Simulation summary

- Pt9Sc5Si7 in P-6, crystal structure from r2SCAN: GGA-PBEsol product ρλ of resistivity and mean free path (constant mean free path, along a) 100 ×10⁻¹⁶ Ω m², product ρλ of resistivity and mean free path (constant mean free path, along c) 45.3 ×10⁻¹⁶ Ω m², product ρλ of resistivity and mean free path (constant mean free path, from the conductivity's mean over directions) 71.4 ×10⁻¹⁶ Ω m²